Hf2Ti4In3 (C2/m) | DFT-r2SCAN | EFG Vzz (Hf): -15.8 ×10²¹ V/m² | electric field gradient asymmetry η at the hafnium nucleus: 0.29 | magnitude of the Hf quadrupole coupling constant: 1286 MHz | highest zero-field quadrupole resonance frequency of the Hf nuclei: 273 MHz
Sr3In2N4 (#15) | DFT-r2SCAN | EFG Vzz (In): 6.36 ×10²¹ V/m² | electric field gradient asymmetry η at the indium nucleus: 0.47 | magnitude of the In quadrupole coupling constant: 119 MHz | highest zero-field quadrupole resonance frequency of the In nuclei: 19.4 MHz
Ca4RhPd2 (#166) | DFT-r2SCAN | EFG Vzz (Rh): 0.63 ×10²¹ V/m² | electric field gradient asymmetry η at the rhodium nucleus: 0.00 | EFG Vzz (Pd): 0.12 ×10²¹ V/m² | electric field gradient asymmetry η at the palladium nucleus: 0.00 | magnitude of the Pd quadrupole coupling constant: 1.88 MHz | highest zero-field quadrupole resonance frequency of the Pd nuclei: 0.563 MHz
Sr4Ti3IrO12 (#83) | DFT-r2SCAN | EFG Vzz (Sr): 0.76 ×10²¹ V/m² | electric field gradient asymmetry η at the strontium nucleus: 0.20 | magnitude of the Sr quadrupole coupling constant: 5.60 MHz | highest zero-field quadrupole resonance frequency of the Sr nuclei: 0.931 MHz
La2Rh5B4 (Fmmm) | DFT-r2SCAN | EFG Vzz (La): -21.1 ×10²¹ V/m² | electric field gradient asymmetry η at the lanthanum nucleus: 0.96 | magnitude of the La quadrupole coupling constant: 105 MHz | highest zero-field quadrupole resonance frequency of the La nuclei: 20.3 MHz | EFG Vzz (B): 0.53 ×10²¹ V/m² | electric field gradient asymmetry η at the boron nucleus: 0.67
BiGa2CrO6 (#15) | r2SCAN+U | EFG Vzz (Bi): -49.8 ×10²¹ V/m² | electric field gradient asymmetry η at the bismuth nucleus: 0.46 | magnitude of the Bi quadrupole coupling constant: 509 MHz | highest zero-field quadrupole resonance frequency of the Bi nuclei: 83.3 MHz | EFG Vzz (Ga): 6.56 ×10²¹ V/m² | electric field gradient asymmetry η at the gallium nucleus: 0.30
Mg2RhGeSi (C2/m) | DFT-r2SCAN | EFG Vzz (Rh): -6.89 ×10²¹ V/m² | electric field gradient asymmetry η at the rhodium nucleus: 0.27 | EFG Vzz (Ge): -5.17 ×10²¹ V/m² | electric field gradient asymmetry η at the germanium nucleus: 0.61 | magnitude of the Ge quadrupole coupling constant: 24.5 MHz | highest zero-field quadrupole resonance frequency of the Ge nuclei: 3.95 MHz
GdY2Pd3In3 (#38) | DFT-r2SCAN | EFG Vzz (Gd): 2.96 ×10²¹ V/m² | electric field gradient asymmetry η at the gadolinium nucleus: 0.52 | magnitude of the Gd quadrupole coupling constant: 90.9 MHz | highest zero-field quadrupole resonance frequency of the Gd nuclei: 47.5 MHz | EFG Vzz (Y): 2.07 ×10²¹ V/m² | electric field gradient asymmetry η at the yttrium nucleus: 0.51
CuRuO(AsO4) (P-1) | DFT-r2SCAN | EFG Vzz (Cu): -6.72 ×10²¹ V/m² | electric field gradient asymmetry η at the copper nucleus: 0.69 | magnitude of the Cu quadrupole coupling constant: 35.8 MHz | highest zero-field quadrupole resonance frequency of the Cu nuclei: 19.2 MHz | EFG Vzz (As): -4.51 ×10²¹ V/m² | electric field gradient asymmetry η at the arsenic nucleus: 0.39
Ca3ZnAl3Si2 (#189) | DFT-r2SCAN | EFG Vzz (Ca): 1.26 ×10²¹ V/m² | electric field gradient asymmetry η at the calcium nucleus: 0.31 | magnitude of the Ca quadrupole coupling constant: 1.24 MHz | highest zero-field quadrupole resonance frequency of the Ca nuclei: 0.263 MHz | EFG Vzz (Zn): 0.11 ×10²¹ V/m² | electric field gradient asymmetry η at the zinc nucleus: 0.00
CaScNpO6 (P-31c) | DFT-r2SCAN | EFG Vzz (Ca): 0.45 ×10²¹ V/m² | electric field gradient asymmetry η at the calcium nucleus: 0.00 | magnitude of the Ca quadrupole coupling constant: 0.449 MHz | highest zero-field quadrupole resonance frequency of the Ca nuclei: 0.096 MHz | EFG Vzz (Sc): 2.57 ×10²¹ V/m² | electric field gradient asymmetry η at the scandium nucleus: 0.00
Y2Pd2In (#65) | DFT-r2SCAN | EFG Vzz (In): -16.4 ×10²¹ V/m² | electric field gradient asymmetry η at the indium nucleus: 0.31 | magnitude of the In quadrupole coupling constant: 306 MHz | highest zero-field quadrupole resonance frequency of the In nuclei: 50.6 MHz